First-principles data

ordered MgSe0.5Te0.5 [Pmc21], Pm site ordering, fraction of unlike pairs = 67% / MACE-MPA-0 (machine-learned potential) (remark: doubtful: a label or description may not fit the structure that was computed) / energy relative to the P3m1 order -13.48 meV/atom
MoTa3N2 [P-3m1], P-3m1 site ordering, fraction of unlike pairs = 25% / vdW-DF-cx (remark: doubtful: it includes the strain energy of another functional's geometry) / energy relative to the P3m1 order 0.783 meV/atom